Simulation summary

MgZn3STe3 [R3m] / r2SCAN / crystal density 4.848 g/cm^3 / average nearest-neighbor distance ⟨d_NN⟩ 2.507 Å / unit-cell edge length a 8.468 Å / c lattice constant 10.51 Å / mean distance between the magnesium site and the 4 closest atoms 2.682 Å
hafnium monosilicide (HfSi) [Fm-3m] / r2SCAN / crystal density 9.002 g/cm^3 / average nearest-neighbor distance ⟨d_NN⟩ 2.671 Å / unit-cell edge length a 5.342 Å / mean distance between the silicon site and the 6 closest atoms 2.671 Å; vs measured: HfSi (Pnma): density 10.28 g/cm³ (X-ray)
YZrSnC [P63mc] / r2SCAN / crystal density 6.463 g/cm^3 / average nearest-neighbor distance ⟨d_NN⟩ 2.561 Å / unit-cell edge length a 3.481 Å / c lattice constant 15.22 Å / mean distance between the yttrium site and the 3 closest atoms 2.480 Å
RuCu3Ni2 [P3m1] / r2SCAN / crystal density 9.655 g/cm^3 / average nearest-neighbor distance ⟨d_NN⟩ 2.495 Å / unit-cell edge length a 2.550 Å / c lattice constant 12.49 Å / mean distance between the copper site and the 12 closest atoms 2.560 Å